{"formula": "Ho3Cu4Ge4", "sg": "Immm", "xc": "DFT-r2SCAN", "smallest principal value of the phonon-limited resistivity tensor at 300 K [uOhm cm]": 13.57}
{"formula": "BaPd2As2", "sg": "P4/mmm", "xc": "DFT-r2SCAN", "smallest principal value of the phonon-limited resistivity tensor at 300 K [uOhm cm]": 22.60}
{"formula": "Ba2CuGeSi2", "sg": "Fmmm", "xc": "DFT-PBEsol", "smallest principal value of the phonon-limited resistivity tensor at 300 K [uOhm cm]": 81.96, "ratio of the largest to the smallest principal resistivity": 3.05, "phonon-limited electrical resistivity at 77 K from the Ziman formula [uOhm cm]": 24.06, "phonon-limited TCR at 300 K [% per K]": 0.361, "Drude transport lifetime τtr at T = 300 K [fs]": 14.6, "plasma frequency (PBEsol) [eV]": 1.53}
{"formula": "TcAl", "sg": "P4/nmm", "xc": "DFT-PBEsol", "smallest principal value of the phonon-limited resistivity tensor at 300 K [uOhm cm]": 19.32, "ratio of the largest to the smallest principal resistivity": 1.86, "phonon-limited electrical resistivity at 77 K from the Ziman formula [uOhm cm]": 2.75, "phonon-limited TCR at 300 K [% per K]": 0.387, "Drude transport lifetime τtr at T = 300 K [fs]": 55.3, "plasma frequency (PBEsol) [eV]": 1.97}